Relaxed structures from a DFT study of interstitial Li at the B core of the 30° Shockley partial in BAs (F-43m)

They can include metastable forms and reference structures, such as a clean host or a free molecule. Learned potentials proposed many of the starting structures, and made any amorphous part.

The defect in the dipole's cell (As288B288Li, charge +1), relaxed in r2SCAN:
577
Lattice="18.0959 -16.6167 0.8433 17.1672 16.6167 -0.6945 0 0 13.5337" pbc="T T T"
As 10.554 7.947 -0.265
B 12.529 8.633 -0.167
B 24.257 8.636 -0.212
B 14.577 3.105 -0.057
As 14.526 5.177 -0.113
As 20.395 5.179 -0.093
B 16.482 5.866 -0.091
B 22.334 5.876 -0.138
As 16.464 7.937 -0.104
As 22.317 7.937 -0.148
B 18.42 8.624 -0.1
As 12.549 10.717 -0.145
As 18.426 10.695 -0.076
B 14.525 11.398 -0.084
B 20.378 11.382 -0.096
As 18.505 2.414 -0.02
B 20.44 3.111 -0.047
As 14.578 13.473 -0.014
As 20.404 13.453 -0.041
B 16.552 14.169 0.009
As 16.66 -0.352 0.088
B 12.799 0.333 0.077
B 18.589 0.343 0.067
B 22.647 -2.407 0.229
As 10.906 -0.387 0.152
B 10.939 -2.472 0.256
As 24.702 -5.864 0.382
B 9.051 -5.303 0.401
As 9.053 -3.283 0.397
As 7.09 -5.938 0.498
B 26.681 -5.167 0.476
As 26.665 -3.067 0.463
B 5.177 -2.475 0.608
As 5.228 -0.373 0.742
B 28.724 -2.39 0.792
B 3.345 0.352 0.828
As 34.781 -0.354 0.972
B 32.866 0.358 1.02
As 3.548 2.435 1.007
B 5.553 3.11 1.083
As 28.899 -0.281 1.198
As 5.595 5.189 1.158
B 29.117 3.186 1.295
As 29.14 5.236 1.322
B 7.581 5.852 1.321
B 25.25 5.911 1.443
As 25.239 7.96 1.45
B 9.567 8.653 1.393
As 9.648 2.364 1.499
As 27.182 2.526 1.487
As 11.565 5.169 1.496
As 23.319 5.196 1.54
As 13.517 7.944 1.541
As 21.429 2.423 1.646
B 11.608 3.09 1.565
B 23.354 3.13 1.584
As 17.468 5.175 1.61
B 13.529 5.865 1.559
B 19.415 5.865 1.599
As 19.395 7.932 1.587
B 15.483 8.629 1.584
B 21.342 8.62 1.557
As 15.496 10.705 1.609
As 21.341 10.682 1.576
B 17.459 11.393 1.626
As 8.095 -0.565 1.746
B 21.523 0.352 1.732
As 15.573 2.412 1.661
B 17.517 3.105 1.659
As 17.502 13.467 1.689
B 19.459 14.162 1.678
B 17.755 -13.471 1.845
As 13.746 -0.361 1.804
As 19.593 -0.349 1.762
As 25.391 -0.299 1.757
B 9.905 0.312 1.809
B 15.676 0.342 1.77
As 15.797 -14.168 1.854
As 17.8 -11.4 1.906
B 19.762 -10.712 1.924
As 19.778 -8.637 1.95
B 15.866 -7.944 1.945
As 15.849 -5.877 1.934
B 17.795 -5.184 1.923
As 11.913 -3.144 1.95
As 17.749 -3.114 1.874
B 13.837 -2.433 1.886
B 19.692 -2.42 1.872
B 13.916 -10.697 1.957
As 13.92 -8.635 1.976
B 21.743 -7.951 1.993
As 21.733 -5.873 1.976
B 11.945 -5.211 1.99
B 23.697 -5.177 2.04
As 23.654 -3.097 1.972
B 25.606 -2.364 2.044
As 25.694 -8.665 2.142
B 10.022 -7.981 2.077
As 10.015 -5.932 2.085
B 8.07 -2.571 2.079
As 27.68 -5.865 2.217
B 6.118 -5.256 2.214
B 27.162 0.575 2.182
As 6.13 -3.203 2.251
B 29.666 -5.198 2.378
B 6.348 0.316 2.411
As 29.715 -3.118 2.466
B 31.718 -2.438 2.53
As 2.388 -0.361 2.502
B 0.471 0.352 2.551
As 31.921 -0.353 2.701
B 30.054 0.368 2.812
As 6.556 2.384 2.768
As 30.088 2.466 2.932
B 28.168 5.923 3.035
B 8.578 3.027 3.094
B 26.206 3.288 3.139
As 8.579 5.136 3.059
As 26.206 5.292 3.131
As 10.555 7.948 3.121
B 10.555 5.851 3.153
B 22.34 5.875 3.244
As 22.32 7.936 3.235
B 12.528 8.636 3.218
B 24.265 8.626 3.171
As 12.546 10.721 3.243
As 12.619 2.401 3.306
As 24.323 2.461 3.277
B 14.572 3.103 3.329
B 20.447 3.109 3.335
As 14.524 5.176 3.271
As 20.4 5.178 3.289
B 16.48 5.865 3.292
As 16.464 7.937 3.279
B 18.42 8.625 3.283
As 18.429 10.697 3.306
B 14.522 11.399 3.304
B 20.383 11.385 3.286
As 20.418 13.457 3.339
B 18.609 0.344 3.446
B 24.355 0.371 3.394
As 18.512 2.415 3.362
As 14.57 13.475 3.377
B 16.544 14.169 3.398
As 18.706 -14.174 3.525
B 20.682 -13.477 3.55
As 16.677 -0.351 3.467
As 22.47 -0.337 3.459
B 12.74 0.332 3.482
B 14.856 -13.459 3.574
As 14.883 -11.391 3.629
As 20.734 -11.404 3.617
B 16.833 -10.704 3.609
As 16.843 -8.634 3.633
B 18.797 -7.946 3.637
As 18.782 -5.874 3.625
B 14.868 -5.189 3.626
B 20.736 -5.185 3.647
As 14.826 -3.121 3.58
As 20.688 -3.113 3.59
B 10.926 -2.46 3.643
B 16.76 -2.422 3.553
B 22.633 -2.407 3.615
As 10.808 -0.394 3.556
B 22.711 -10.724 3.68
As 11.004 -8.65 3.744
As 22.732 -8.641 3.702
B 12.944 -7.95 3.68
As 12.93 -5.889 3.67
B 24.706 -7.954 3.798
As 24.71 -5.858 3.765
B 9.027 -5.239 3.79
As 9.014 -3.172 3.789
As 26.701 -3.036 3.811
As 7.088 -5.934 3.882
B 26.687 -5.142 3.856
B 5.207 -2.479 3.989
B 27.228 0.566 4.004
B 28.736 -2.389 4.142
As 5.344 -0.392 4.1
B 3.418 0.342 4.182
As 34.758 -0.354 4.382
As 28.986 -0.316 4.425
B 32.838 0.356 4.435
As 3.562 2.429 4.382
B 5.56 3.105 4.455
As 5.6 5.187 4.536
B 29.133 3.199 4.647
As 27.213 2.517 4.716
As 29.146 5.243 4.696
B 7.584 5.853 4.702
B 9.566 8.66 4.777
As 9.622 2.354 4.889
As 11.559 5.164 4.881
As 23.317 5.197 4.932
B 13.526 5.862 4.943
B 25.248 5.915 4.855
As 13.516 7.941 4.924
As 25.238 7.962 4.853
B 21.34 8.619 4.939
As 25.522 -0.28 5.011
As 15.576 2.413 5.042
As 21.426 2.423 5.037
B 11.595 3.081 4.95
B 17.519 3.106 5.04
B 23.35 3.132 4.972
As 17.469 5.175 4.992
B 19.415 5.865 4.98
As 19.394 7.932 4.97
B 15.483 8.627 4.967
As 15.498 10.702 4.991
As 21.338 10.68 4.961
B 17.462 11.391 5.008
B 15.686 0.342 5.14
B 21.508 0.351 5.137
As 17.507 13.465 5.068
B 19.466 14.161 5.056
As 15.791 -14.169 5.246
B 17.751 -13.47 5.234
As 13.763 -0.361 5.167
As 19.584 -0.348 5.163
B 9.797 0.3 5.247
As 17.798 -11.399 5.292
B 13.919 -10.692 5.337
B 19.761 -10.709 5.309
As 19.779 -8.634 5.334
B 15.867 -7.942 5.329
As 15.849 -5.876 5.319
B 17.795 -5.184 5.308
As 11.917 -3.145 5.326
As 17.747 -3.114 5.259
As 23.676 -3.082 5.346
B 13.841 -2.432 5.264
B 19.689 -2.42 5.258
As 13.922 -8.632 5.359
B 10.023 -7.981 5.45
B 21.745 -7.947 5.377
As 10.017 -5.934 5.448
As 21.739 -5.867 5.358
B 11.947 -5.211 5.368
B 23.705 -5.166 5.419
B 25.641 -2.344 5.39
As 25.695 -8.663 5.524
B 8.043 -2.564 5.546
As 27.675 -5.855 5.598
B 6.113 -5.261 5.601
As 6.116 -3.212 5.65
B 29.658 -5.188 5.767
As 29.697 -3.103 5.848
B 31.694 -2.431 5.919
As 8.035 -0.56 5.912
As 2.42 -0.361 5.863
B 6.234 0.334 5.852
B 0.505 0.352 5.915
As 31.813 -0.34 6.11
B 29.864 0.391 6.196
As 6.53 2.396 6.163
As 30.036 2.471 6.315
As 8.574 5.139 6.444
B 28.173 5.913 6.416
B 8.568 3.033 6.482
B 26.267 3.118 6.509
As 26.241 5.202 6.507
B 10.552 5.851 6.536
As 10.554 7.949 6.502
B 22.334 5.877 6.627
As 22.316 7.937 6.619
B 12.529 8.635 6.6
B 24.257 8.637 6.555
As 12.548 10.719 6.62
B 24.506 0.386 6.731
As 12.629 2.402 6.685
As 18.505 2.414 6.746
As 24.345 2.445 6.65
B 14.577 3.106 6.71
B 20.439 3.112 6.718
As 14.526 5.177 6.654
As 20.395 5.179 6.673
B 16.482 5.866 6.676
As 16.464 7.937 6.663
B 18.42 8.624 6.667
As 18.426 10.695 6.691
B 14.524 11.398 6.683
B 20.378 11.382 6.671
As 14.575 13.473 6.75
As 20.404 13.453 6.726
As 22.553 -0.336 6.817
B 12.799 0.333 6.844
B 18.588 0.343 6.832
B 16.55 14.169 6.775
As 18.718 -14.174 6.903
B 20.69 -13.478 6.927
B 16.754 -2.423 6.937
As 10.906 -0.387 6.919
As 16.659 -0.352 6.854
B 14.83 -13.466 6.96
As 14.874 -11.395 7.012
As 20.738 -11.404 6.997
B 16.829 -10.706 6.993
As 16.842 -8.635 7.016
B 18.797 -7.945 7.021
As 18.784 -5.873 7.007
B 14.864 -5.189 7.01
B 20.74 -5.181 7.029
As 14.82 -3.121 6.964
As 20.697 -3.108 6.97
B 10.939 -2.472 7.023
B 22.65 -2.405 6.99
B 22.714 -10.726 7.061
As 10.998 -8.648 7.127
As 22.734 -8.641 7.083
B 12.941 -7.952 7.063
As 12.925 -5.889 7.055
As 24.709 -5.854 7.147
B 24.707 -7.952 7.181
B 9.051 -5.303 7.168
B 26.681 -5.131 7.24
As 9.053 -3.283 7.164
As 26.687 -3.018 7.189
As 7.09 -5.937 7.265
B 5.177 -2.475 7.375
B 28.708 -2.373 7.54
As 5.229 -0.373 7.509
B 3.346 0.352 7.595
As 34.783 -0.354 7.736
B 32.87 0.358 7.779
As 3.549 2.435 7.774
B 5.554 3.111 7.85
As 28.854 -0.292 7.909
As 5.596 5.19 7.924
B 29.115 3.192 8.056
As 29.139 5.24 8.087
B 7.581 5.854 8.088
B 25.25 5.913 8.209
As 25.239 7.961 8.217
B 9.566 8.659 8.159
As 9.649 2.364 8.266
As 27.183 2.526 8.251
B 11.608 3.09 8.332
B 23.353 3.133 8.343
As 11.565 5.169 8.263
As 23.318 5.198 8.305
B 13.529 5.866 8.326
As 13.517 7.944 8.308
B 21.342 8.62 8.324
As 21.341 10.682 8.343
As 15.573 2.413 8.428
As 21.429 2.424 8.41
B 17.517 3.105 8.426
As 17.468 5.175 8.377
B 19.415 5.865 8.366
As 19.395 7.932 8.354
B 15.483 8.63 8.35
As 15.496 10.705 8.375
B 17.459 11.393 8.393
B 19.459 14.162 8.445
As 8.095 -0.565 8.514
As 19.593 -0.348 8.525
As 25.398 -0.291 8.505
B 15.675 0.342 8.537
B 21.523 0.353 8.489
As 17.501 13.467 8.455
As 15.799 -14.168 8.618
B 17.756 -13.471 8.61
As 17.749 -3.114 8.64
B 19.692 -2.419 8.636
As 13.746 -0.361 8.57
B 9.905 0.312 8.576
As 17.801 -11.399 8.673
B 13.916 -10.695 8.723
B 19.763 -10.711 8.691
As 13.92 -8.634 8.742
As 19.779 -8.636 8.716
B 15.866 -7.943 8.712
As 15.85 -5.876 8.701
As 21.735 -5.871 8.741
B 17.796 -5.184 8.689
As 11.913 -3.144 8.717
As 23.661 -3.093 8.731
B 13.837 -2.433 8.653
B 10.022 -7.98 8.844
B 21.744 -7.949 8.759
B 11.945 -5.211 8.757
B 23.698 -5.173 8.803
B 8.07 -2.571 8.846
B 25.612 -2.353 8.782
As 25.695 -8.662 8.907
As 10.015 -5.931 8.852
B 27.169 0.57 8.932
As 27.678 -5.856 8.975
B 6.118 -5.256 8.981
As 6.13 -3.203 9.018
B 29.664 -5.196 9.144
As 29.711 -3.115 9.212
B 6.348 0.316 9.178
B 31.714 -2.438 9.293
As 2.388 -0.361 9.269
B 0.471 0.352 9.316
As 31.922 -0.352 9.454
B 30.054 0.374 9.495
As 6.556 2.384 9.535
As 30.09 2.471 9.684
As 8.579 5.137 9.825
B 28.168 5.924 9.801
B 8.578 3.027 9.861
B 26.206 3.288 9.901
As 26.207 5.293 9.897
B 10.555 5.851 9.919
As 10.554 7.949 9.885
B 24.265 8.626 9.938
As 24.319 2.472 10.038
As 14.524 5.176 10.038
B 22.341 5.874 10.01
As 16.464 7.937 10.046
As 22.32 7.936 10.002
B 12.528 8.636 9.985
As 12.546 10.721 10.006
B 24.338 0.387 10.116
As 12.619 2.401 10.072
As 18.511 2.415 10.129
B 14.572 3.103 10.096
B 20.447 3.109 10.101
As 20.4 5.178 10.056
B 16.48 5.865 10.059
B 18.42 8.625 10.05
As 18.429 10.697 10.073
B 14.522 11.4 10.07
B 20.383 11.385 10.053
As 14.569 13.475 10.14
As 20.418 13.457 10.106
As 16.678 -0.351 10.234
As 22.461 -0.335 10.218
B 12.74 0.332 10.249
B 18.61 0.344 10.211
B 16.543 14.169 10.164
As 18.706 -14.174 10.291
B 14.858 -13.457 10.337
B 20.682 -13.476 10.316
As 14.826 -3.121 10.347
B 16.76 -2.422 10.319
As 10.809 -0.394 10.323
As 14.884 -11.39 10.394
As 20.735 -11.403 10.384
B 16.834 -10.703 10.375
B 22.711 -10.724 10.446
As 16.843 -8.634 10.399
B 12.944 -7.95 10.446
B 18.797 -7.945 10.404
As 12.93 -5.889 10.437
As 18.782 -5.874 10.391
B 14.869 -5.189 10.392
B 20.736 -5.185 10.412
As 20.687 -3.113 10.355
B 10.926 -2.46 10.41
B 22.633 -2.405 10.373
As 11.004 -8.649 10.511
As 22.732 -8.64 10.468
As 24.71 -5.856 10.529
B 24.707 -7.954 10.564
As 7.088 -5.934 10.649
B 9.027 -5.239 10.557
B 26.688 -5.143 10.621
As 9.014 -3.172 10.556
As 26.695 -3.034 10.559
B 5.206 -2.479 10.756
B 27.238 0.572 10.754
B 28.745 -2.393 10.9
As 5.344 -0.392 10.867
B 3.417 0.342 10.949
As 34.756 -0.354 11.146
As 29.044 -0.296 11.129
As 3.562 2.429 11.149
B 32.836 0.357 11.194
B 5.56 3.104 11.222
As 5.599 5.186 11.302
B 29.137 3.195 11.408
As 27.213 2.52 11.48
As 29.147 5.241 11.461
B 7.583 5.851 11.469
B 9.566 8.655 11.543
As 11.559 5.163 11.648
B 25.248 5.915 11.621
As 25.238 7.962 11.62
As 9.622 2.354 11.656
B 11.595 3.081 11.717
B 23.348 3.132 11.739
As 23.316 5.198 11.699
B 13.526 5.861 11.709
B 19.415 5.865 11.747
As 13.517 7.94 11.691
As 19.394 7.931 11.737
B 15.483 8.627 11.733
B 21.34 8.618 11.707
As 21.338 10.679 11.728
As 25.446 -0.264 11.752
As 15.577 2.413 11.809
As 21.425 2.424 11.804
B 17.519 3.105 11.807
As 17.469 5.175 11.759
As 15.498 10.702 11.758
B 17.461 11.392 11.775
As 17.506 13.465 11.834
B 19.465 14.161 11.823
As 13.764 -0.361 11.934
As 19.583 -0.349 11.93
B 15.686 0.342 11.907
B 21.506 0.352 11.902
As 15.791 -14.168 12.01
B 17.751 -13.471 12
As 17.747 -3.114 12.026
B 13.841 -2.433 12.031
B 19.69 -2.42 12.024
B 9.797 0.3 12.014
As 17.798 -11.399 12.058
B 13.92 -10.693 12.103
B 19.761 -10.71 12.076
As 13.922 -8.632 12.126
As 19.778 -8.635 12.1
B 15.867 -7.943 12.096
B 21.744 -7.949 12.143
As 15.849 -5.876 12.086
As 21.736 -5.869 12.125
B 11.947 -5.212 12.135
B 17.795 -5.184 12.074
As 11.917 -3.145 12.093
As 23.658 -3.089 12.112
B 25.613 -2.356 12.14
B 10.023 -7.982 12.217
As 10.017 -5.934 12.216
B 23.703 -5.172 12.185
As 25.694 -8.665 12.29
B 8.043 -2.565 12.313
As 27.676 -5.861 12.36
B 6.113 -5.261 12.368
As 6.116 -3.212 12.417
B 29.658 -5.196 12.534
As 29.707 -3.111 12.615
As 2.418 -0.361 12.63
B 6.234 0.333 12.619
B 31.701 -2.431 12.688
As 8.035 -0.561 12.679
B 0.501 0.352 12.682
Li 27.49 -0.974 12.84
As 31.824 -0.341 12.877
As 6.53 2.396 12.93
B 29.883 0.393 12.962
As 30.039 2.474 13.082
B 8.568 3.032 13.249
As 8.574 5.138 13.211
B 28.174 5.909 13.183
B 26.266 3.115 13.277
As 26.241 5.201 13.274
B 10.553 5.85 13.303
As 24.341 2.446 13.421
B 24.485 0.386 13.514
As 12.629 2.402 13.452
As 22.54 -0.338 13.59
As 18.716 -14.174 13.67
B 14.833 -13.466 13.727
B 20.689 -13.479 13.694
As 14.82 -3.121 13.731
As 20.693 -3.11 13.738
B 16.755 -2.423 13.704
As 14.875 -11.395 13.779
As 20.737 -11.406 13.764
B 16.829 -10.707 13.76
B 22.713 -10.729 13.828
As 16.841 -8.635 13.783
B 12.941 -7.953 13.83
B 18.797 -7.946 13.788
As 12.925 -5.89 13.822
As 18.783 -5.874 13.774
B 14.864 -5.19 13.777
B 20.74 -5.183 13.796
As 10.998 -8.651 13.894
As 22.731 -8.644 13.851
B 24.705 -7.959 13.948
